compound	space group	system	method	remark	result
alpha-Ga₂O₃	-	Cd-for-Ga substitution, in the growth that favours it most, with chemical potentials relative to the elements of -1.6 eV for Cd and -3.53 eV for Ga	r²SCAN with HSE06 band edges	not checked against measurements	defect formation energy ΔHD,q (q = -1, EF = EV) 4.04 eV; midgap formation energy 1.72 eV
cristobalite-like GeSe₂	I4̄2d, tetragonal	Pd-for-Ge substitution, in the growth that favours it most, with chemical potentials relative to the elements of -0.69 eV for Pd and -0.63 eV for Ge	r²SCAN+rVV10 with HSE06 band edges	the defect may not keep this charge in a larger cell; not checked against measurements	defect formation energy ΔHD,q (q = +3, EF = EV) 1.98 eV; defect formation energy ΔHD,q (q = +2, EF = EV) 1.93 eV